DFT results

compound & symmetry & system & theory & remark & result \\
\hline
amorphous In-Ga-Zn oxide (In:Ga:Zn = 3:1:2) & - & O atom (neighbours Ga at 1.95 Å (which has 5 O), In at 2.05 Å (5 O), In at 2.15 Å (6 O), In at 2.35 Å (4 O); 2.9 Å from the defect) at an O vacancy (charge 0; the missing O was bonded to 3 In and 1 Zn; nearest metals Zn at 1.6 Å, In at 1.9 Å, In at 2.5 Å, In at 2.9 Å and In at 3.1 Å) & r2SCAN & not checked against measurements; a learned potential made the glass; it may ionize in a larger cell; with the core hole its sign may differ & initial-state O 1s binding energy relative to the average for oxygen in the defect-free film 0.20 eV; ΔE_B(O 1s, initial state) with respect to the same site in the defect-free cell -0.59 eV \\
gas-phase reaction SiCl2 → SiCl + Cl & - & - & a collision-limit estimate on r²SCAN-D4//PBE0-D3(BJ) & not checked against measurements & log10 of the upper-bound first-order rate constant (s⁻¹) in the high-pressure limit at 200 °C -31.6; log10 of the upper-bound first-order rate constant (s⁻¹) in the high-pressure limit at 300 °C -23.2; log10 of the upper-bound first-order rate constant (s⁻¹) in the high-pressure limit at 400 °C -17.4 \\
amorphous Al2O3 on β-Ga2O3(-201) & - & O atom (bonded to 4 Ga at 1.88 to 2.08 Å; 6.0 Å into the β-Ga2O3 from the interface) in a stack & r²SCAN ΔSCF on HSE06 geometries & atoms' shifts narrowly missed their lab check; one small model of the interface; the glass has partly ordered & ΔBE of O 1s (reference: mean line inside β-Ga2O3) 0.25 eV \\
the aqueous conversion of [RuO2(H2O)4]²⁺ (octahedral, triplet) to [RuO2(H2O)4]²⁺ (octahedral, singlet) & - & - & PBE0-D3(BJ)/SMD//B3LYP-D4 with no outer waters & not checked against measurements & standard Gibbs free energy change at 25 °C 26.3 kJ/mol \\
interstitial Ga in amorphous SiO2 & - & q = +1, mean over supercells & DD-PBE0 on r²SCAN geometries & the same calculation in r2SCAN missed its lab check; a learned potential made the glass & overall barrier to travel 10 Å from the most stable position 0.56 eV \\
P substituting for Al at the metastable form of the coincidence interface of IrAl(110) with O-terminated α-quartz SiO2(0001) & - & area per solute 1.27 nm², supercell with 10:6 surface cells, rotation angle 0°, in-plane strains in SiO2 of 1.4% and -0.6% & r2SCAN & not checked against measurements; an idealized interface, with no sites tried inside the SiO2; the partner has distorted; the clean interface may be only metastable; the host has moments that may be an artifact & segregation energy at the most stable site, relative to a substitutional site in bulk IrAl (negative = favorable segregation) -3.06 eV \\
ferroelectric LiO3Ta & R3c & Y substituting for Ta (YTa) & DD-RSH-CAM & - & transition level ε(−/2−) measured from the VBM 2.13 eV; transition level ε(−/2−) measured down from the CBM 4.49 eV \\
4H-SiC(0001) with a monolayer of OH (one on each top-layer Si) & - & etch step (*C)3Si(OH) + HF(g) + HF(g) → (*C)2SiF(OH) + *CH + HF(g) (HF breaking the Si-C back bond, with a second HF as the proton's relay), in-plane cell area of 0.98 nm² & transition-state theory on RPBE//r²SCAN+rVV10 & r2SCAN+rVV10 missed its lab check on barriers; on the hexagonally stacked one of this polytype's two terraces & log₁₀ of the surface reaction rate constant k (s⁻¹) from the adsorbed state at 25 °C -47.5; log₁₀ of the surface reaction rate constant k (s⁻¹) from the adsorbed state at 250 °C -21.8; log₁₀ of the surface reaction rate constant k (s⁻¹) from the adsorbed state at 600 °C -8.1 \\
fluorinated monoclinic HfO2(-111), with 18.3 F per nm² & - & ligand transfer F* + SiCl4 → Cl* + SiFCl3, which hands Cl to a top Hf atom (originally bonded to 5 F and 3 O; already with 2 Cl in place of as many F; already 2.8 Å from its original site), 1.31 nm² cell & ωB97M-V//r²SCAN+rVV10 & r2SCAN+rVV10 missed its lab check on barriers; a higher saddle may lie on the way; the barrier may be largely the molecule's release from another site; the starting surface has a lower form; the surface is metastable, as it has a lower form & ΔE‡ relative to the adsorbed state 1.16 eV; energy of the TS referenced to the separated reactants 0.45 eV; E_TS − E_products(ads) 1.52 eV; E_a,overall (largest rise from any state to a later one, incl. desorption) 1.16 eV \\
CH3CH2CH2CH3 on Al/Ir-terminated IrAl(110) & - & - & rev-vdW-DF2 & - & d(C–C) in the adsorbate 1.52 angstrom \\
wurtzite AlN & P63mc & vacancy of N, net spin 1 μB at charge 0 and 0 μB at charge -1 & HSE06 & the spin is unsure; such barriers missed their lab check, and real ones can be far lower & classical thermal barrier for electron capture from the 1D configuration-coordinate model, starting charge state 0 0.00 eV; activation barrier for capture of an electron at charge 0, Marcus model 0.00 eV \\
C2H4 adsorbed on Si-terminated Mo5Si3(110) & - & - & optB88-vdW//rev-vdW-DF2 & the same calculation in rev-vdW-DF2 missed its lab check & ΔE_ads (negative for stable adsorption) -1.42 eV; energy of formation from CH4(g) and H2(g) 0.89 eV \\